Simulation summary

Task: estimate the r2SCAN meta-GGA result for Sr3RuSb3 (space group C2/m).
Answer: theoretical density 5.13 g/cm3, ΔE vs. competing phases 94 meV/atom, E$_{coh}$ 3.67 eV per atom and density of states at the Fermi energy 0.31 per eV per atom